## Ag12NiIn3 intermetallic [P4/mmm]
r2SCAN results
density: 9.978 g/cm³
mean distance to the nearest neighbour: 2.877 Å
lattice constant a: 4.177 Å
lattice constant c: 16.20 Å
mean distance from the Ni site to its 12 nearest neighbours: 2.829 Å

## Cd2Be3S3Se2 [Imm2]
r2SCAN results
density: 4.310 g/cm³
mean distance to the nearest neighbour: 2.254 Å
lattice constant a: 3.702 Å
lattice constant b: 3.760 Å
lattice constant c: 28.01 Å
mean distance from the Be site to its 4 nearest neighbours: 2.199 Å

## Co2Ag3Ir3 intermetallic [Amm2]
PBEsol results
density: 15.02 g/cm³
mean distance to the nearest neighbour: 2.574 Å
lattice constant a: 2.683 Å
lattice constant b: 11.13 Å
lattice constant c: 7.542 Å
mean distance from the Ir site to its 11 nearest neighbours: 2.694 Å

## EuAuBi intermetallic [P6_3/mmc]
PBEsol results
density: 11.60 g/cm³
mean distance to the nearest neighbour: 2.994 Å
lattice constant a: 4.818 Å
lattice constant c: 7.946 Å
mean distance from the Au site to its 3 nearest neighbours: 2.782 Å

## Ru3CoPtNi intermetallic [P4mm]
PBEsol results
density: 13.47 g/cm³
mean distance to the nearest neighbour: 2.552 Å
lattice constant a: 2.631 Å
lattice constant c: 10.97 Å
mean distance from the Ru site to its 12 nearest neighbours: 2.617 Å

## Ba2YAuO6 (barium yttrium gold oxide) [P4/mmm], P4/mmm ordered phase, 33% dissimilar pairs
r2SCAN results
density: 7.064 g/cm³
mean distance to the nearest neighbour: 2.248 Å

## Ta2Cd intermetallic [I4/mmm]
r2SCAN results
density: 13.90 g/cm³
mean distance to the nearest neighbour: 2.853 Å
lattice constant a: 3.432 Å
lattice constant c: 9.620 Å
mean distance from the Cd site to its 10 nearest neighbours: 2.996 Å

## LiScBi2O6 (lithium scandium bismuth oxide) [R3]
PBEsol results
density: 7.013 g/cm³
mean distance to the nearest neighbour: 2.096 Å
lattice constant a: 5.518 Å
lattice constant c: 15.24 Å
mean distance from the Li site to its 6 nearest neighbours: 2.349 Å